With r2SCAN, we obtain for potassium ferrite (KFeO2) (I-42d, No. 122) a mass per unit volume of 3.38 g cm⁻³, a decomposition energy ΔEd (compound minus competing phases) of 7 meV/atom and a cohesion energy of 4.60 eV per atom.
Calculations on C13H2 (P-1, No. 2) with r2SCAN+rVV10 yield a mass per unit volume of 2.00 g cm⁻³ and a cohesion energy of 6.98 eV per atom.
With r2SCAN+U, we obtain for Mn1 O6 Sr1 W1 (Pmmm, No. 47) a mass per unit volume of 6.11 g cm⁻³ and a decomposition energy ΔEd (compound minus competing phases) of 169 meV/atom.
With r2SCAN+rVV10, we obtain for Al1 O2 Sn1 (P2_1/c, No. 14) a mass per unit volume of 5.40 g cm⁻³, a decomposition energy ΔEd (compound minus competing phases) of 57 meV/atom, a cohesion energy of 5.64 eV per atom and a density of states at the Fermi energy of 0.04 per eV per atom.
Calculations on Au1 F2 Sb1 (C2, No. 5) with r2SCAN+rVV10 yield a mass per unit volume of 8.52 g cm⁻³, a decomposition energy ΔEd (compound minus competing phases) of 37 meV/atom, a cohesion energy of 3.74 eV per atom and a density of states at the Fermi energy of 0.12 per eV per atom.
With r2SCAN+rVV10, we obtain for CuCoAuSe3 (P21/c) (no spin) a mass per unit volume of 8.86 g cm⁻³, a cohesion energy of 3.69 eV per atom and a density of states at the Fermi energy of 0.523 per eV per atom.
Calculations on Ag1 Co4 Cu5 La2 (C2/m, No. 12) with r2SCAN yield a mass per unit volume of 8.24 g cm⁻³, a decomposition energy ΔEd (compound minus competing phases) of 76 meV/atom, a cohesion energy of 4.14 eV per atom and a density of states at the Fermi energy of 0.56 per eV per atom.
With r2SCAN+rVV10, we obtain for Li1 N1 O1 Zr1 (Cmcm, No. 63) a mass per unit volume of 4.69 g cm⁻³, a decomposition energy ΔEd (compound minus competing phases) of 9 meV/atom and a cohesion energy of 6.18 eV per atom.